Crystal; Space group; Case; Theory; Remark; Result
amorphous In-Ga-Zn oxide (In:Ga:Zn = 1:1:2); -; "O atom (bonded to 1 Ga and 2 Zn; 3.86 Å from the defect) at an O vacancy holding two H (charge +2; as one H on metal and a hydroxyl; the missing O was bonded to 2 In and 2 Zn; nearest metals Zn at 1.8 Å, In at 2.1 Å, In at 2.4 Å, Zn at 3.0 Å and Ga at 3.4 Å)"; LAK on r2SCAN geometries; "such values missed their lab check; a learned potential made the glass"; ¹⁷O QCC (C_Q) 4.20 MHz
alpha-quartz SiO2; -; F_O–V_Si complex, charge 0, spin 1/2, about C1 symmetry, nucleus: O with 2 Si at 1.61 to 1.62 Å, 2.52 Å from the atom with the most spin; DFT-HSE06; -; "oxygen-17 hyperfine interaction tensor eigenvalue closest to zero 7.31 MHz; ¹⁷O principal hyperfine coupling constant (middle by magnitude) 7.34 MHz; principal component of A(¹⁷O) with the largest absolute value -23.6 MHz; core-polarization contribution to the ¹⁷O isotropic hyperfine coupling constant 8.28 MHz"
gas-phase dissociative electron attachment e⁻ + Sn(SMe)4 → Sn(SMe)3 + SMe⁻; -; -; B2GP-PLYP-D3(BJ)//ωB97X-D3(BJ); not checked against measurements; thermodynamic energy threshold E_thr at 0 K 1.08 eV
amorphous InGaZnO4 (a-InGaZnO4); -; "O atom (bonded to 2 In, 1 Ga and 1 Zn; 3.32 Å from the defect) at an O vacancy (charge 0; the missing O was bonded to 2 Ga and 1 Zn; nearest metals Ga at 1.3 Å, Zn at 1.9 Å, Ga at 2.5 Å, Ga at 3.1 Å and Zn at 3.4 Å)"; DFT-r2SCAN; "not checked against measurements; a learned potential made the glass; with the core hole its sign may differ"; "initial-state O 1s core-level shift (CLS) from the mean O binding energy in the defect-free film -0.15 eV; O 1s binding energy shift in the initial-state approximation, relative to the same atom without the defect -0.17 eV"
the aqueous conversion of [RuF5(H2O)]²⁻ (octahedral, doublet) to [RuF5]²⁻ (square pyramidal, quartet); -; balanced by liquid water; ωB97M-V/SMD//B3LYP-D4 with no outer waters; not checked against measurements; Gibbs energy change under standard-state conditions at 25 °C 51.9 kJ mol⁻¹
wurtzite AlN with Be on 25% of the cation sites and Sn on 25% of the cation sites; -; stress-free, one quasi-random Al24Be12Sn12N48 cell; DFT (LDA); -; longitudinal acoustic velocity along c (open circuit) 8.61 km/s
M-phase (P21/c) Hf0.5Zr0.5O2 (011) film with 6 layers of metal ions and vacuum on both sides; -; plane-by-plane Hf/Zr ordering, uncovered surfaces; one-shot HSE06 on r2SCAN+rVV10 orbitals and geometries; "not checked against measurements; the k-mesh can miss a band edge"; "ionisation energy I (mean of top and bottom faces) 7.05 eV; electron affinity averaged over both surfaces 1.65 eV; theoretical E_g (counting any surface states) 5.40 eV"
elementary step CH3CH2CH2CH2* + * → CH3CH2CH2CH* + H* on Ir(111); -; -; r2SCAN+rVV10//rev-vdW-DF2; the same calculation in rev-vdW-DF2 missed its lab check; activation energy (E_a) relative to the adsorbed reactant state 0.30 eV
(111)-oriented polar orthorhombic Hf0.5Zr0.5O2 (space group Pca2_1) between short-circuited (0001)-oriented ruthenium electrodes; -; 6 cation planes thick, ordered alloy, hcp Ru strained to fit the film, abrupt single-domain model, polarization counted from cubic fluorite, polarized from bottom to top, with one added H atom in the bottom electrode, one per 45 Å², neutral cell, planes counted from the interface that the polarization points away from; r2SCAN+rVV10; not checked against measurements; "change in band position relative to the Fermi level in cation plane 1 on introducing the defect 0.04 eV; change in band position relative to the Fermi level in cation plane 2 on introducing the defect 0.04 eV; change in band position relative to the Fermi level in cation plane 3 on introducing the defect 0.03 eV; change in band position relative to the Fermi level in cation plane 4 on introducing the defect 0.02 eV; change in band position relative to the Fermi level in cation plane 5 on introducing the defect 0.01 eV; change in band position relative to the Fermi level in cation plane 6 on introducing the defect 0.01 eV"
gaseous TaOF; -; name: fluorooxotantalum; ωB97M-V//ωB97X-D3(BJ); "not checked against measurements; spin-contaminated"; "vertical IP 8.34 eV; IP_ad 8.23 eV; EA (vertical) 1.45 eV; adiabatic electron affinity 1.67 eV"
CaZn11; I41/amd; r²SCAN geometry; r2SCAN + Boltzmann transport with a constant relaxation time; "this method missed its lab check on Hall coefficients for a constant mean free path; the mean Hall coefficient's sign depends on the scattering that is assumed"; "ordinary Hall effect (OHE) coefficient in a weak a-axis magnetic field at 295 K (negative for electrons) -2.65 ×10⁻¹⁰ m³/C; ordinary Hall coefficient R_0 in the low-field limit (T = 295 K, H ∥ c, negative for electrons) 0.209 ×10⁻¹⁰ m³/C; directionally averaged low-field Hall coefficient R_0 at T = 295 K -1.69 ×10⁻¹⁰ m³/C"
gaseous Cr(O)Me2; -; name: dimethyloxochromium; ωB97M-V//ωB97X-D3(BJ); not checked against measurements; adiabatic electron affinity 1.69 eV
amorphous In-Ga-Zn oxide (In:Ga:Zn = 5:1:3); -; "O atom (bonded to 3 In; to 4 In without the defect; 3.58 Å from the defect) at an O vacancy holding one H (charge -1; as H on metal; the missing O was bonded to 3 In and 1 Zn; nearest metals In at 1.9 Å, Zn at 2.3 Å, In at 2.3 Å, In at 2.5 Å and In at 3.7 Å)"; DFT-r2SCAN; "not checked against measurements; a learned potential made the glass; it may ionize in a larger cell; metals trap two of the electrons, and in HSE06 such forms are almost never as stable as charge +1; without the cell's charged background, about 0.2 eV higher per unit of positive charge; with the core hole its sign may differ"; "initial-state O 1s core-level shift (CLS) from the mean O binding energy in the defect-free film -0.15 eV; O 1s binding energy shift in the initial-state approximation, relative to the same atom without the defect -0.21 eV"
clean Cu(111); -; "reaction 2 CH3SO3* → C2H6SO3* + SO3* at a full inhibitor layer of methanesulfonic acid (bound by MeSO3H → CH3SO3* + ½ H2; 5.4 per nm²), 1.48 nm² supercell"; RPBE//r2SCAN+rVV10; r2SCAN+rVV10 missed its lab check on layers' densities and losses; activation energy 2.01 eV
antiparallel bilayer of WSi2N4 on MoSi2N4 midway between AbBcBbA BaAcAaB and AbBcBbA CbBaBbC stacking; -; site order bottom to top, uppercase = anion, coherently strained layers; optB86b-vdW; not checked against measurements; potential step ΔV (upper minus lower vacuum) 1.8 mV
Ni(CH3CH(CH3)NC(CH3)NC(CH3)CH3) adsorbed on Ni-terminated δ-Ni2Si(100) (axes b < a < c); -; -; rev-vdW-DF2; -; "Bader charge on the adsorbate (net) -0.21 e; Δφ on adsorption at 1.57 nm² per adsorbate -1.01 eV; largest harmonic frequency of the adsorbed species 3069 1/cm"
Si3N4; -; recoiling N atom, β-Si3N4 structure, on a threefold axis, bonded to 3 Si, 182-atom cell at 0 K, kicked along [-0.73 0.22 0.51 1], 40° from pointing at a bonded neighbour, on a line that passes 0.4 Å from the Si atom 4.3 Å ahead, one trajectory after a recoil of 15.7 eV; r2SCAN molecular dynamics; -; "PKA displacement at t = 2.29 fs 0.33 Å; PKA displacement at t = 3.83 fs 0.53 Å; PKA displacement at t = 5.43 fs 0.71 Å; PKA displacement at t = 8.21 fs 0.96 Å; PKA displacement at t = 11.55 fs 1.20 Å; PKA displacement at t = 18.08 fs 1.56 Å"
SiH3 adsorbed on bare anatase TiO2(101); -; coverage 0.86 per nm², intact; RPBE-D3//r2SCAN+rVV10; "not checked against measurements; a self-trapped state could be lower; the gap nearly closes, so it's sensitive to the cell and method"; adsorption energy (negative if bound) -2.52 eV
Rh; Fm-3m; substitutional V solute on the Rh site at a coherent (111) twin boundary; PBEsol on r2SCAN geometries; not checked against measurements; "segregation energy at the site closest to the fault plane (negative = bound) -0.074 eV; E_seg at the most stable site near the fault, negative for binding -0.095 eV"
hydroxylated α-Al2O3(0001), with 15.3 bridging OH per nm²; -; "surface O atom (bonded to H and 2 Al, and to Br of the adsorbate; donating 2 H bonds to O; 0.1 Å above the adsorbate-free surface's top heavy atom) beside intact adsorbed BrF3, coverage 0.73 per nm²"; r2SCAN on r2SCAN+rVV10 geometries; -; "atoms-in-molecules (AIM) charge on O in the ground state -1.35 e; QTAIM charge of O in the presence of the core hole, including the hole's charge -0.91 e"
SiH2(NMe2)2 adsorbed on Si0.5Ge0.5(100)-(2×1), with one H on each dimer atom; -; coverage 0.82 per nm², intact; RPBE-D3//r2SCAN+rVV10; "not checked against measurements; one random arrangement of the alloy"; adsorption energy (negative if bound) -0.47 eV
H2S-adsorbed slab of hydroxylated tetragonal SrTiO3(001), SrO-ended, with 3.3/nm² OH bridging pairs of Sr and 3.3/nm² lattice OH; -; coverage 0.83 × 10¹⁴ cm⁻², molecular state; ωB97M-V//r2SCAN+rVV10; "not checked against measurements; the real surface's reconstruction is left out; the surface is metastable, as it has a lower form; at best metastable, as a reacted form is lower in r2SCAN+rVV10"; adsorption energy (negative if bound) -0.60 eV
single Bi adatom on free-standing pristine graphene; -; adsorbed state, 72-atom supercell of the sheet; r2SCAN+rVV10; -; WF, atom side 4.33 eV
one Cr atom on free-standing single-layer h-BN with an SW (55-77) defect; -; adsorption from the upper side, relaxed; r2SCAN+rVV10; "this method missed its lab check; the atom heals the defect"; signed height from the midplane of the layer, positive above 2.36 Å